{"compound": "amorphous InGaZnO4 (cooled at 270 K/ps)", "system": "Ga atom (neighbours O at 1.84, 1.85, 1.87 and 1.88 Å; nearest metal Ga at 3.07 Å; 3.31 Å from the defect) at an O vacancy (charge +1; the missing O was bonded to 2 In and 1 Ga; nearest metals In at 1.1 Å, In at 2.4 Å, Ga at 2.9 Å, Ga at 3.3 Å and Zn at 3.7 Å)", "method": "LAK on r2SCAN geometries", "remark": "not checked against measurements; a learned potential made the glass; the structure isn't a minimum in HSE06; the isotropic part lacks core polarization; this form is never the stable one in HSE06", "Fermi contact term of the ⁶⁹Ga nucleus [MHz]": 38.5, "⁶⁹Ga principal hyperfine coupling (smallest in magnitude) [MHz]": 37.1, "principal ⁶⁹Ga HFCC (middle in magnitude) [MHz]": 38.1, "⁶⁹Ga hyperfine tensor eigenvalue of greatest magnitude [MHz]": 40.3}
{"compound": "amorphous-phase Ga₂O₃", "system": "Ga atom (neighbours O at 1.78, 1.85, 1.89, 1.91 and 2.32 Å; nearest metal Ga at 2.92 Å; 4.92 Å from the defect) at an O vacancy (charge +1; the missing O was bonded to 3 Ga; nearest metals Ga at 1.9 Å, Ga at 2.4 Å, Ga at 3.0 Å, Ga at 3.2 Å and Ga at 3.7 Å)", "method": "LAK on r2SCAN geometries", "remark": "not checked against measurements; a learned potential made the glass; the isotropic part lacks core polarization; this form is never the stable one in HSE06", "Fermi contact term of the ⁶⁹Ga nucleus [MHz]": 22.0, "⁶⁹Ga principal hyperfine coupling (smallest in magnitude) [MHz]": 20.8, "principal ⁶⁹Ga HFCC (middle in magnitude) [MHz]": 21.4, "⁶⁹Ga hyperfine tensor eigenvalue of greatest magnitude [MHz]": 23.9}
{"compound": "amorphous Ga-Zn oxide (Ga:Zn = 2:1)", "system": "Ga atom (neighbours O at 1.83, 1.91, 1.92, 1.99 and 2.16 Å; nearest metal Ga at 2.84 Å; 4.91 Å from the defect) at an O vacancy (charge +1; the missing O was bonded to 2 Ga and 1 Zn; nearest metals Ga at 1.4 Å, Ga at 1.8 Å, Zn at 2.6 Å, Ga at 3.5 Å and Zn at 3.6 Å)", "method": "r²SCAN", "remark": "not checked against measurements; a learned potential made the glass; this method's Ga and In couplings were 30 to 70% too small in two measured radicals; the isotropic part lacks core polarization; this form is never the stable one in HSE06", "Fermi contact term of the ⁶⁹Ga nucleus [MHz]": 14.2, "⁶⁹Ga principal hyperfine coupling (smallest in magnitude) [MHz]": 13.1, "principal ⁶⁹Ga HFCC (middle in magnitude) [MHz]": 13.5, "⁶⁹Ga hyperfine tensor eigenvalue of greatest magnitude [MHz]": 16.0}
{"compound": "amorphous Ga-Zn oxide (Ga:Zn = 1:1)", "system": "Ga atom (neighbours O at 1.83 and 1.89 Å; H at 1.56 Å; nearest metal Zn at 2.54 Å; 1.56 Å from the defect) with the most spin in its sphere at an O vacancy holding one H (charge 0; as H on metal; the missing O was bonded to 1 Ga and 2 Zn; nearest metals Ga at 1.6 Å, Zn at 1.7 Å, Zn at 2.3 Å, Ga at 3.2 Å and Ga at 3.4 Å)", "method": "r²SCAN", "remark": "not checked against measurements; a learned potential made the glass; this method's Ga and In couplings were 30 to 70% too small in two measured radicals; the isotropic part lacks core polarization; this form is never the stable one in HSE06", "Fermi contact term of the ⁶⁹Ga nucleus [MHz]": 636, "⁶⁹Ga principal hyperfine coupling (smallest in magnitude) [MHz]": 557, "principal ⁶⁹Ga HFCC (middle in magnitude) [MHz]": 561, "⁶⁹Ga hyperfine tensor eigenvalue of greatest magnitude [MHz]": 790}
{"compound": "a-Ga-Zn-O (cation ratio Ga:Zn = 5:1)", "system": "Ga atom (neighbours O at 1.79, 1.85, 1.85 and 2.13 Å; nearest metal Ga at 2.82 Å; 2.05 Å from the defect) at an O vacancy (charge +1; the missing O was bonded to 2 Ga and 2 Zn; nearest metals Ga at 2.0 Å, Ga at 2.1 Å, Zn at 2.5 Å, Zn at 2.7 Å and Ga at 3.1 Å)", "method": "LAK on r2SCAN geometries", "remark": "not checked against measurements; a learned potential made the glass; the isotropic part lacks core polarization; this form is never the stable one in HSE06", "Fermi contact term of the ⁶⁹Ga nucleus [MHz]": 99.0, "⁶⁹Ga principal hyperfine coupling (smallest in magnitude) [MHz]": 97.0, "principal ⁶⁹Ga HFCC (middle in magnitude) [MHz]": 97.0, "⁶⁹Ga hyperfine tensor eigenvalue of greatest magnitude [MHz]": 104}
{"compound": "amorphous indium gallium zinc oxide with an atomic ratio of In:Ga:Zn = 1:4:1", "system": "Ga atom (neighbours O at 1.87, 1.94, 1.94, 1.97, 2.14 and 2.32 Å; nearest metal Ga at 2.90 Å; 4.03 Å from the defect) at interstitial H (charge 0; as a hydroxyl; nearest metals Ga at 2.1 Å, Ga at 2.4 Å, Zn at 2.4 Å, Ga at 2.6 Å and Ga at 3.3 Å)", "method": "LAK on r2SCAN geometries", "remark": "not checked against measurements; a learned potential made the glass; it may ionize in a larger cell; the isotropic part lacks core polarization; this form is never the stable one in HSE06", "Fermi contact term of the ⁶⁹Ga nucleus [MHz]": 65.9, "⁶⁹Ga principal hyperfine coupling (smallest in magnitude) [MHz]": 64.2, "principal ⁶⁹Ga HFCC (middle in magnitude) [MHz]": 64.5, "⁶⁹Ga hyperfine tensor eigenvalue of greatest magnitude [MHz]": 69.1}